CdS2Se3Zn4 [R3m, no. 160], (11-20)-oriented surface, 4.0 Å thick | GGA-PBEsol | ionisation energy 5.89 eV
Cd2P4SiSn [I-4, no. 82], (1 0 0)-oriented surface, 8.6 Å thick | HISS | ionisation energy 5.58 eV
ordered AuBr0.5I0.5, S on the I site in a sheet, 1/9 substitution | HSE (remark: doubtful) | ionisation energy 5.49 eV
CsNbTe4Tl2 [I-42m, no. 121], (0 0 1)-oriented surface, 9.0 Å thick | r²SCAN | ionisation energy 5.51 eV
ILaPt [P-3m1, no. 164], 2D sheet, 1L | LDA+SOC | ionisation energy 5.30 eV
GaIn3N5Sc [R3m, no. 160], (11-20)-oriented surface, 5.2 Å thick | HSE | ionisation energy 5.27 eV
F4FeMg [C2/c, no. 15], (0 0 1)-oriented surface, 7.1 Å thick | BEEF-vdW | ionisation energy 5.25 eV
HfTiSSe3 [Pm], sheet, 2 layers | HSE06+D3(BJ) (remark: doubtful: this k-mesh is coarse for a metal) | ionisation energy 5.87 eV